DFT results

Compound  Case  Functional  Remark  Ti 2p3/2 core-level shift with respect to the substrate line [eV]  Initial-state contribution to the substrate-referenced titanium 2p3/2 binding-energy shift [eV]  Ti 2p3/2 XPS shift due to final-state effects, measured from the substrate's own peak [eV]
bare TiN(100)  surface Ti atom (bonded to 5 N and H; 0.1 Å below the adsorbate-free surface's top heavy atom) beside the adsorbed product of the step SiH2(NEt2)2 → SiH2(NEt2)* + NEt2*, coverage 0.86 per nm²  r2SCAN ΔSCF on r2SCAN+rVV10 geometries  its lab check passed, but had no case like this; the program warned about the relaxation's electronic state; the product may have lower forms  -0.12  -0.08  -0.04